compound & space group & theory & V/N [A^3/atom] \\
\hline
RbCrH3 & P63/mmc & r2SCAN & 16.6 \\
Nb₅KO₈ & #83 & r2SCAN & 12.8 \\